isolated P⁰–In⁰ atom pair, lowest electronic state found, unrestricted calculation by scalar-relativistic r2SCAN => number of excess majority-spin electrons at a distance of 1.3 Å 0.00, number of excess majority-spin electrons at a distance of 1.4 Å 0.00, number of excess majority-spin electrons at a distance of 1.5 Å 0.00, number of excess majority-spin electrons at a distance of 1.6 Å 0.00, number of excess majority-spin electrons at a distance of 1.8 Å 0.00, number of excess majority-spin electrons at a distance of 2 Å 2
isolated Li⁰–Re⁰ atom pair, lowest electronic state found, unrestricted calculation by scalar-relativistic r2SCAN => number of excess majority-spin electrons at a distance of 0.125 Å 2, number of excess majority-spin electrons at a distance of 0.15 Å 2, number of excess majority-spin electrons at a distance of 0.2 Å 2, number of excess majority-spin electrons at a distance of 0.25 Å 2, number of excess majority-spin electrons at a distance of 0.5 Å 2, number of excess majority-spin electrons at a distance of 0.6 Å 2
isolated Sc⁰–Zn⁰ atom pair, lowest electronic state found, unrestricted calculation by scalar-relativistic ωB97M-V (remark: unlike r2SCAN's) => number of excess majority-spin electrons at a distance of 0.45 Å 1, number of excess majority-spin electrons at a distance of 2.4 Å 1, number of excess majority-spin electrons at a distance of 2.6 Å 1
isolated S⁰–Bi⁰ atom pair, lowest electronic state found, unrestricted calculation by scalar-relativistic r2SCAN => number of excess majority-spin electrons at a distance of 2.2 Å 1
isolated Al⁰–Ti⁰ atom pair, lowest electronic state found, unrestricted calculation by scalar-relativistic MP2 (remark: less sure, as one determinant describes the pair poorly; unlike r2SCAN's) => number of excess majority-spin electrons at a distance of 0.8 Å 1, number of excess majority-spin electrons at a distance of 1.1 Å 5
an isolated pair of neutral F and Y atoms, lowest electronic state found, spin-unrestricted by scalar-relativistic Hartree-Fock (remark: unlike r2SCAN's) => number of excess majority-spin electrons at a distance of 0.3 Å 2, number of excess majority-spin electrons at a distance of 0.35 Å 2, number of excess majority-spin electrons at a distance of 0.4 Å 2, number of excess majority-spin electrons at a distance of 0.45 Å 2, number of excess majority-spin electrons at a distance of 0.5 Å 2, number of excess majority-spin electrons at a distance of 0.6 Å 2
isolated N⁰–Sc⁰ atom pair, lowest electronic state found, unrestricted calculation by scalar-relativistic ωB97M-V (remark: unlike r2SCAN's) => number of excess majority-spin electrons at a distance of 0.4 Å 2, number of excess majority-spin electrons at a distance of 0.45 Å 2
isolated Mo⁰–Cd⁰ atom pair, lowest electronic state found, unrestricted calculation by scalar-relativistic r2SCAN => number of excess majority-spin electrons at a distance of 0.8 Å 2, number of excess majority-spin electrons at a distance of 0.9 Å 2, number of excess majority-spin electrons at a distance of 1 Å 2, number of excess majority-spin electrons at a distance of 1.1 Å 2, number of excess majority-spin electrons at a distance of 1.2 Å 2, number of excess majority-spin electrons at a distance of 1.3 Å 2
isolated Xe⁰–W⁰ atom pair, lowest electronic state found, unrestricted calculation by scalar-relativistic ωB97M-V (remark: unlike r2SCAN's) => number of excess majority-spin electrons at a distance of 0.6 Å 2, number of excess majority-spin electrons at a distance of 2.2 Å 4, number of excess majority-spin electrons at a distance of 2.4 Å 4
isolated H⁰–Zr⁰ atom pair, lowest electronic state found, unrestricted calculation by scalar-relativistic CCSD(T) (remark: unlike r2SCAN's) => number of excess majority-spin electrons at a distance of 0.35 Å 3, number of excess majority-spin electrons at a distance of 0.4 Å 3, number of excess majority-spin electrons at a distance of 0.6 Å 1, number of excess majority-spin electrons at a distance of 0.7 Å 1, number of excess majority-spin electrons at a distance of 1.2 Å 1, number of excess majority-spin electrons at a distance of 1.3 Å 1
isolated Sb⁰–Ta⁰ atom pair, lowest electronic state found, unrestricted calculation by scalar-relativistic CCSD(T) (remark: unlike r2SCAN's) => number of excess majority-spin electrons at a distance of 1.1 Å 0.00, number of excess majority-spin electrons at a distance of 2 Å 0.00, number of excess majority-spin electrons at a distance of 2.2 Å 0.00, number of excess majority-spin electrons at a distance of 2.4 Å 0.00
isolated Na⁰–Ti⁰ atom pair, lowest electronic state found, unrestricted calculation by scalar-relativistic MP2 (remark: unlike r2SCAN's) => number of excess majority-spin electrons at a distance of 1 Å 1
isolated Se⁰–Cs⁰ atom pair, lowest electronic state found, unrestricted calculation by scalar-relativistic r2SCAN => number of excess majority-spin electrons at a distance of 1.3 Å 1, number of excess majority-spin electrons at a distance of 1.4 Å 1, number of excess majority-spin electrons at a distance of 1.5 Å 1, number of excess majority-spin electrons at a distance of 1.6 Å 1, number of excess majority-spin electrons at a distance of 1.8 Å 1, number of excess majority-spin electrons at a distance of 2 Å 1
isolated Ga⁰–Cs⁰ atom pair, lowest electronic state found, unrestricted calculation by scalar-relativistic Hartree-Fock (remark: unlike r2SCAN's) => number of excess majority-spin electrons at a distance of 0.35 Å 2, number of excess majority-spin electrons at a distance of 0.4 Å 2
isolated Ag⁰–Cd⁰ atom pair, lowest electronic state found, unrestricted calculation by scalar-relativistic MP2 (remark: unlike r2SCAN's) => number of excess majority-spin electrons at a distance of 0.9 Å 1
an isolated pair of neutral I and Au atoms, lowest electronic state found, spin-unrestricted by scalar-relativistic r2SCAN (remark: spin-contaminated, so the true ground state's may differ) => number of excess majority-spin electrons at a distance of 0.7 Å 0.00, number of excess majority-spin electrons at a distance of 0.9 Å 0.00